YFe4Al8 [I4/mmm], +1.6% biaxial strain in the (001) plane, other dimensions held by DFT (PBEsol) => nearest-neighbor distance averaged over all atoms 2.583 angstrom, min. Al–1NN distance 2.530 angstrom, d_max from Al to its first coordination shell 3.180 angstrom
Cu4AuAgSn4 [Pm], on the lattice of Pd4AuAgSn4 by DFT-LDA => nearest-neighbor distance averaged over all atoms 2.654 angstrom, average Cu-site bond length (11 nearest neighbors) 2.818 angstrom
CsScCl4 [P42/nmc], +2% biaxial strain in the (001) plane, other dimensions held by DFT (PBEsol) => nearest-neighbor distance averaged over all atoms 2.527 angstrom, min. Cl–1NN distance 2.325 angstrom, d_max from Cl to its first coordination shell 2.325 angstrom
Ru3Ir2Co [C2/m], +1% biaxial strain in the (100) plane, other dimensions held by DFT (PBEsol) => nearest-neighbor distance averaged over all atoms 2.617 angstrom, min. Co–1NN distance 2.605 angstrom, d_max from Co to its first coordination shell 2.686 angstrom